Calculated properties

a single Ge impurity on a lattice site in the uppermost plane of the stepped (10-15) surface of Ru was studied in rev-vdW-DF2 (remark: this method missed its lab check on pure metals), where its substitution energy E_sub (Ge on the Ru site, elemental solid reference states) equals -2.13 eV and its segregation energy relative to the equivalent site 3.9 Å below the surface (negative if this site is favored) equals -2.37 eV.